Calculated properties

rhombohedral TlBO3 (R-3c) | DD-RSH-CAM | calculated DD-RSH-CAM band gap 3.39 eV
monoclinic Ag2Al2Te3Se (C2) | DD-RSH-CAM | calculated DD-RSH-CAM band gap 2.58 eV